DFT results

| compound | space group | method | formation energy from the elements [eV atom⁻¹] |
|---|---|---|---|
| orthorhombic CH3Cl | Cmc2_1 | r2SCAN+D4 | -0.31 |